Simulation summary

PET-OMat-S (machine-learned potential) predicts that AuCuSn2 (space group P-3m1) has a lowest zone-center optical phonon frequency (negative if imaginary) of 71.70 1/cm.

vdW-DF-cx gives a two-dimensional crystal of BN (space group P-6m2) (2-layer stack) (remark: doubtful) a VBM depth below vacuum of 6.0 eV.

PET-OMat-S (machine-learned potential) gives Sr3AlN3 (space group P63/m) an arithmetic mean of the Voigt and Reuss shear moduli of 34.01 GPa, an E_Hill of 85.04 GPa, an elastic stiffness coefficient c11 of 93.72 GPa, an elastic stiffness coefficient c12 of 24.31 GPa, an elastic stiffness coefficient c13 of 42.50 GPa and an elastic stiffness coefficient c33 of 112.4 GPa.

HSE06@PBE gives HfC (space group P6_3mc) a calculated maximum gap around the Fermi energy of 1.522 eV and a calculated E_gap (HOMO-LUMO) of 1.522 eV.

LDA gives GaB2N2As(010) surface (space group Cm) (9.1 Å thick) (remark: doubtful: the cells may differ in a second way, such as a distortion that only some of them made, so their differences needn't come from the stated change) an average nearest-neighbor distance of 1.616 angstrom, a z_max − z_min of the slab's atomic positions of 10.02 angstrom and a minimum distance between any two atoms of 1.402 angstrom.

r2SCAN predicts that Si5C3(010) surface (space group Cm) (8.0 Å thick) (remark: doubtful: the cells may differ in a second way, such as a distortion that only some of them made, so their differences needn't come from the stated change) has a VBM depth below vacuum of 4.7 eV.

HSE06 predicts that ordered PbZr0.5Ti0.5O3 (space group I4/m) has a calculated bandgap energy of 3.3 eV.

PBE gives the (010) surface of K2PbSiTe4 (space group C2/m) (6.3 Å film) an electron affinity (EA) of 3.3 eV.